Compound & Case & Functional & Remark & Result \\
\hline
corundum (Al₂O₃) & hafnium incorporated on the aluminum sublattice paired with magnesium incorporated on the aluminum sublattice, charge +1, spin 1/2, about C1 symmetry, nucleus: O with 4 Al at 1.89 to 2.07 Å, 2.37 Å from the atom with the most spin & r²SCAN on HSE06 geometries & - & e²qQ/h for ¹⁷O -3.26 MHz; ∫(ρ↑ − ρ↓) dV over the atom's Voronoi cell 0.289 electrons \\
monoclinic HfO₂ & carbon incorporated on the oxygen sublattice paired with magnesium incorporated on the hafnium sublattice, charge 0, spin 1, on the O site with 3 Hf at a mean 2.08 Å, about C1 symmetry, nucleus: O with 3 Hf at 2.02 to 2.11 Å, 2.73 Å from the atom with the most spin & DD-PBE0 on HSE06 geometries & the ground state is unsure; the sign means little, as η is near 1 & e²qQ/h for ¹⁷O -0.79 MHz \\
hafnon (HfSiO₄) & boron incorporated on the silicon sublattice paired with nitrogen incorporated on the oxygen sublattice, charge -1, spin 1/2, about Cs symmetry, nucleus: O with 1 Si at 1.62 Å and 2 Hf at 2.11 to 2.25 Å, 2.88 Å from the atom with the most spin, mean of 2 alike & DD-PBE0 on HSE06 geometries & the sign means little, as η is near 1 & e²qQ/h for ¹⁷O 2.53 MHz \\
alpha-quartz SiO₂ & fluorine incorporated on the oxygen sublattice paired with sulfur incorporated on the oxygen sublattice, charge 0, spin 1/2, about C1 symmetry, nucleus: O with 2 Si at 1.62 to 1.64 Å, 1.64 Å from the atom with the most spin & r²SCAN on HSE06 geometries & this charge is never the stable one & e²qQ/h for ¹⁷O -4.48 MHz; ∫(ρ↑ − ρ↓) dV over the atom's Voronoi cell 0.063 electrons \\